Calculated properties

compound, space group, system, method, result, observed
AlB₂P₂As, No. 119, +3% biaxial strain in the (100) plane, DFT (r2SCAN), lowest optical phonon at the zone centre (negative if imaginary) 161.2 cm⁻¹; mean lattice thermal conductivity at 300 K 91.36 W/(m K); lattice thermal conductivity across the c axis at 300 K 109.2 W/(m K); mean lattice thermal conductivity at 300 K with a single isotope of each element 93.19 W/(m K), -
Cs₂ZrBr₅I, No. 107, -1.6% biaxial strain in the (100) plane, DFT (r2SCAN), lowest optical phonon at the zone centre (negative if imaginary) 22.28 cm⁻¹; mean electronic relative permittivity 3.390; long-wavelength refractive index (mean over directions) 1.841, -
Rb₂PdF₃Br, No. 38, -, PET-MAD-S 1.6+D3(BJ) (machine-learned potential), lowest optical phonon at the zone centre (negative if imaginary) 57.18 cm⁻¹, -
V5Pd, Cmmm, "-2.25% uniaxial strain along [001], other dimensions held", DFT (r2SCAN), lowest optical phonon at the zone centre (negative if imaginary) 143.7 cm⁻¹, -
Rb2K3AgO2Te, Pmm2, +3% biaxial strain in the (100) plane, DFT (r2SCAN), lowest optical phonon at the zone centre (negative if imaginary) 46.69 cm⁻¹; mean electronic relative permittivity 3.184; long-wavelength refractive index (mean over directions) 1.784, -
LaAuO₂, No. 166, +0.5% biaxial strain in the (0001) plane, DFT (PBEsol), lowest optical phonon at the zone centre (negative if imaginary) 82.41 cm⁻¹, -
Hf₂CrPd, No. 225, -, hybrid DFT (HSE06), lowest optical phonon at the zone centre (negative if imaginary) 149.4 cm⁻¹, -
powellite (calcium molybdate), -, -1% uniaxial strain along [001], DFT (PBEsol), lowest optical phonon at the zone centre (negative if imaginary) 107.5 cm⁻¹; mean electronic relative permittivity 4.102; long-wavelength refractive index (mean over directions) 2.025; birefringence (extraordinary less ordinary index) 0.010, "unstrained CaMoO4 (I41/a): refractive index 1.97; unstrained CaMoO4 (powellite, I41/a): size of the birefringence 0.011 (at 589 nm)"
ZnTa2O6, C2/m, -, DFT (PBEsol), lowest optical phonon at the zone centre (negative if imaginary) -116.1 cm⁻¹; mean electronic relative permittivity 4.644; long-wavelength refractive index (mean over directions) 2.155, -
Nb₂W₅, No. 166, +0.5% biaxial strain in the (0001) plane, PET-MAD-S 1.6 (machine-learned potential), lowest optical phonon at the zone centre (negative if imaginary) 116.8 cm⁻¹, -
ZrNiCuAl, No. 186, -, PET-OMat-S (machine-learned potential), lowest optical phonon at the zone centre (negative if imaginary) 116.7 cm⁻¹, -
AgLi2LaP2, P-3m1, -, PET-OMat-S+D3(BJ) (machine-learned potential), lowest optical phonon at the zone centre (negative if imaginary) 62.15 cm⁻¹, -